With HSE06-D3(BJ) on r2SCAN+rVV10 geometries, we obtain for a bilayer of SnSSe (S-Sn-Se from the bottom) on PtSe2 in AbC CaB stacking (sites lettered from the bottom, anions in capitals, strained to a common lattice) (remark: not checked against measurements) an electrostatic potential step (vacuum above minus below) of 366.0 mV.

With optB86b-vdW, we obtain for a vertically stacked bilayer of ZrSSe over SnSe₂ (ZrSSe ordered S-Zr-Se from below) in AbC AbC stacking (stacking listed bottom to top, anions in uppercase, layers strained to a common in-plane lattice constant) (remark: not checked against measurements) an electrostatic potential step (vacuum above minus below) of -32.5 mV, an interlayer shear mode of rigid layers of 15.3 cm-1 and an interlayer breathing mode of rigid layers of 31.5 cm-1.